Q: What does DFT (r2SCAN) give for a substitutional chlorine impurity at the tellurium site (site 3 of 5) in Sn2Sb2Te5 (Cm, monoclinic) (1/20 substitution)?
A: The unit-cell edge length a is 13.95 Å, the b-axis lattice constant is 6.273 Å, the c lattice constant is 9.875 Å, the doped-site bond distance d_avg, averaged over the 5 nearest neighbours is 3.186 Å and the per-atom volume change ΔV/V_0 is 0.122 %.

Q: What does rev-vdW-DF2 give for a substitutional arsenic impurity at the tellurium site in WSeTe (Pnnm, orthorhombic) (1/8 substitution)?
A: The unit-cell edge length a is 5.885 Å, the b-axis lattice constant is 13.60 Å, the c lattice constant is 3.399 Å, the doped-site bond distance d_avg, averaged over the 3 nearest neighbours is 2.574 Å and the per-atom volume change ΔV/V_0 is -1.847 %.

Task: estimate the PBE+D3(BJ) result for ZrWS4 (P-6m2).
Answer: unit-cell edge length a 3.332 Å and c lattice constant 12.07 Å

Q: What does PBE+D3(BJ) give for Sn substituting for P in Pd3P2S8 (P-3m1) (1 in 4)?
A: The unit-cell edge length a is 6.775 Å, the c lattice constant is 7.360 Å, the doped-site bond distance d_avg, averaged over the 4 nearest neighbours is 2.444 Å and the per-atom volume change ΔV/V_0 is 0.956 %.

Task: estimate the DFT (r2SCAN) result for N substituting for O in NaReO4 (I41/a) (12.5% N).
Answer: unit-cell edge length a 5.331 Å, c lattice constant 11.75 Å, mean nearest-neighbor distance d_NN of the dopant site 1.792 Å and per-atom volume change ΔV/V_0 0.958 %

Task: estimate the DFT-PBE result for a (100) film of SrZnPF (about 8 Å thick).
Answer: unit-cell edge length a 4.045 Å, b-axis lattice constant 9.073 Å, average nearest-neighbor distance 2.397 Å and distance between the outermost atomic planes 6.338 Å

Task: estimate the DFT-PBE result for Li3Sc2AlAs3I3 (P31m).
Answer: unit-cell edge length a 6.954 Å, c lattice constant 7.183 Å, density 4.102 g/cm^3, average nearest-neighbor distance 2.660 Å and shortest nearest-neighbor distance 2.438 Å

Q: What does DFT (r2SCAN) give for a substitutional lead impurity at the chromium site in Cr2CdSe4 (I41/amd, tetragonal) (1/8 substitution)?
A: The unit-cell edge length a is 7.739 Å, the c lattice constant is 10.91 Å, the doped-site bond distance d_avg, averaged over the 6 nearest neighbours is 2.866 Å and the per-atom volume change ΔV/V_0 is 3.443 %.

Task: estimate the DFT-PBEsol result for a substitutional antimony impurity at the silicon site in α-quartz SiO2 (16.7% Sb doping).
Answer: unit-cell edge length a 4.997 Å, c lattice constant 5.754 Å, doped-site bond distance d_avg, averaged over the 4 nearest neighbours 1.989 Å and per-atom volume change ΔV/V_0 5.930 %

Task: estimate the DFT-PBE result for a substitutional phosphorus impurity at the germanium site in Si4GeC3 (P-43m, cubic) (1/4 substitution).
Answer: unit-cell edge length a 4.672 Å, doped-site bond distance d_avg, averaged over the 4 nearest neighbours 2.199 Å and per-atom volume change ΔV/V_0 -1.644 %

Task: estimate the r²SCAN+D3(BJ) result for a substitutional tin impurity at the arsenic site (3-fold site) in As2S3 (C2/m, monoclinic) (12.5% Sn doping).
Answer: unit-cell edge length a 13.19 Å, b-axis lattice constant 3.616 Å, c lattice constant 9.228 Å, doped-site bond distance d_avg, averaged over the 3 nearest neighbours 2.625 Å and per-atom volume change ΔV/V_0 0.912 %

Q: What does DFT-PBE give for a substitutional germanium impurity at the arsenic site in CuAu-I ordered GaInAs2 (P-4m2, tetragonal) (12.5% Ge doping)?
A: The unit-cell edge length a is 4.207 Å, the c lattice constant is 6.030 Å, the doped-site bond distance d_avg, averaged over the 4 nearest neighbours is 2.559 Å and the per-atom volume change ΔV/V_0 is 0.165 %.